DFT results

With r2SCAN meta-GGA, we obtain for CuGaAl₆ in P4/mmm a density of states at the Fermi level of 0.37 per eV per atom. Calculations on PdSn in Pnma with r2SCAN meta-GGA yield a free-carrier plasma frequency of 5.15 eV, a square root of the mean-square Fermi velocity of 9.02 ×10⁵ m/s, a ρ_0λ product of 17.4 ×10⁻¹⁶ Ω m², a minimum plasma frequency of 4.64 eV, a highest plasma frequency ω_p in any direction of 5.54 eV and an electrical resistivity times electron mean free path (ρ·λ) for transport along the best axis of 15.6 ×10⁻¹⁶ Ω m². With r2SCAN+U, we obtain for Rb₂Ni(SO₄)₂·6H₂O in P2₁/c a per-atom electron population of the occupied S(3p) states of 1.2, a centroid of the occupied S 3p PDOS (E_VBM = 0) of -5.79 eV, a per-atom electron population of the occupied O(2p) states of 5.0 and a centroid of the occupied O 2p PDOS (E_VBM = 0) of -3.22 eV. Calculations on PrRuSn in Pnma with r2SCAN meta-GGA yield a heat of formation of -0.55 eV per atom. Calculations on Ca₂Cu₆Sb₅ in I4/mmm with r2SCAN meta-GGA yield an unscreened free-carrier plasma energy ħω_p of 3.15 eV, a smallest principal Drude plasma energy ħω_p of 2.75 eV, a first (lowest) plasmon energy of 14.02 eV, an absorptance averaged over the solar spectrum in the opaque limit of 51 %, a light transmittance τ_v of a 10 nm layer of 24 % and a width of the photon-energy range with hyperbolic dispersion of 0.00 eV. Calculations on Cu₅Al in Cmmm with r2SCAN meta-GGA yield a V_zz(Al) of 0.14 ×10²¹ V/m², a (V_xx − V_yy)/V_zz at the Al site of 0.47, a magnitude of e²qQ/h at the Al site of 0.485 MHz and a highest nuclear quadrupole resonance frequency of aluminum of 0.140 MHz. With r2SCAN meta-GGA, we obtain for Cr₂Ir₃Zn in P4/mmm a Cr–Ir nearest-neighbor distance of 2.60 Å and an Ir–Zn nearest-neighbor distance of 2.67 Å. Calculations on Fr2CrI4 in I4/mmm with r2SCAN+U+rVV10 yield a density of states at the Fermi level of 0.11 per eV per atom. Calculations on PaHTe2 in R3m with r2SCAN + spin-orbit coupling yield a r2SCAN-calculated gap including spin-orbit effects of 0.83 eV. Calculations on MgMnV₂O₆ in C2/c with r2SCAN+U yield an average Bader charge of Mg of 1.77 e, an average Bader charge of Mn of 1.62 e, an average Bader charge of V of 2.10 e and an average Bader charge of O of -1.26 e. Calculations on Ti11O14 in P-1 with r2SCAN+U yield a Bader volume averaged over Ti sites of 8.5 Å^3 and a Bader volume averaged over O sites of 12.1 Å^3. Calculations on Mg₄AgAu₁₅ in P4/mmm with r2SCAN meta-GGA yield a heat of formation of -0.33 eV per atom.